PdPt2 in Immm (on the lattice of PdNi2) was studied in PBEsol, where its average DOS within approximately ±0.2 eV of the Fermi level equals 1.280 states/eV per atom and its average vF equals 4.502 10⁵ m/s.
YAl2 in Fd-3m was studied in MACE-MPA-0 (machine-learned potential), where its lowest optical phonon frequency at Γ (imaginary shown as negative) equals 113.9 cm-1.
GST124 in R-3m (+1% biaxial strain in the (0001) plane, other dimensions held) was studied in PBEsol, where its average nearest-neighbor distance equals 2.998 Å, its shortest Te–X distance (X in the first shell) equals 2.954 Å and its maximum first-shell bond length around tellurium equals 3.266 Å.
ZrCoBi in F-43m (+4.5% biaxial strain in the (110) plane) was studied in r2SCAN (remark: doubtful), where its electron band mass equals 1.45 m0.
GaBi in Pm-3m was studied in LDA, where its volume equals 23.8 Å³ per atom.
FePI in Pmn21 (+2% uniaxial strain along [010]) was studied in revPBE, where its ΔE vs. the undeformed cell equals 1.950 meV/atom and its σ_uniaxial (tensile > 0) equals 1.592 GPa.
Within PBEsol, LaLuAl2O6 in R32 is found to have a lowest optical phonon frequency at Γ (imaginary shown as negative) of -124.3 cm-1.
Zn2PF in P-6m2 was studied in r2SCAN, where its average DOS within approximately ±0.2 eV of the Fermi level equals 0.055 states/eV per atom.
Within LDA, Hf2WMoSi8 in Cmm2 (on the lattice of Ta2WMoSi8) is found to have an average DOS within approximately ±0.4 eV of the Fermi level of 0.366 states/eV per atom.
Within PBE+D3(BJ), SnS2 in P63/mmc is found to have a volume of 22.1 Å³ per atom.
Within SevenNet-0 (machine-learned potential), TaCo6Ge6 in P6/mmm is found to have a volume of 13.1 Å³ per atom.
Within PBE, Ta2WC3 in I4/mmm is found to have an a-axis lattice constant of 3.142 Å, a unit-cell parameter c of 13.35 Å, a D_calc of 14.67 g/cm3 and an average nearest-neighbor distance of 2.210 Å.
Within PBE, Sn3SiGe4 in Cm (+0.5% biaxial strain in the (001) plane) is found to have a maximum first-shell bond length around tin of 2.813 Å and an out-of-plane strain ε⊥ for the (001) orientation of -0.323 %.
Mg2ZnCl6 in C2/m (+1% biaxial strain in the (100) plane) was studied in PBE+D3(BJ), where its static dielectric constant κ equals 6.5.
niobium phosphide in P-6m2 (on the lattice of MoP) was studied in SevenNet-0 (machine-learned potential), where its lowest optical phonon frequency at Γ (imaginary shown as negative) equals 337.2 cm-1.
Within LDA+U, zinc-blende ZnS is found to have a theoretical lowest direct bandgap of 2.305 eV. In experiments on it, the band gap is 3.8 eV (cubic, single crystal).
Within LDA, rubidium hexaiodostannate in Fm-3m (remark: doubtful: it includes the strain energy of another functional's geometry) is found to have an E_f of -1.19 eV/atom.
InAlO3 in R32 (-2.25% biaxial strain in the (11-20) plane) was studied in PBE, where its out-of-plane strain ε⊥ for the (11-20) orientation equals 1.840 %.
Within r2SCAN+rVV10, Janus SnSSe in P3m1 is found to have an electron band mass of 0.37 m0.
Within MACE-MPA-0 (machine-learned potential), Fe2W in P63/mmc (+1.2% shear strain between [0001] and [1-100]) is found to have a ΔE vs. the undeformed cell of 0.535 meV/atom and a τ of 1.169 GPa.
VPtSe4 in P2/m was studied in PBE+D3(BJ), where its E_f equals -0.43 eV/atom.
Zn6S3SeTe2 in P3m1 was studied in PBE, where its volume equals 23.8 Å³ per atom.
Within PBEsol, B2 nickel monoaluminide in Pm-3m (at 4.5 GPa) is found to have a theoretical band-gap energy of 0.00 eV. In experiments on NiAl (CsCl structure, Pm-3m) at ambient pressure, the band gap is 0 eV (metallic, no gap).
Within PBE, ScInN2 in Cm (-0.75% uniaxial strain along [010]) is found to have a theoretical band-gap energy of 1.43 eV.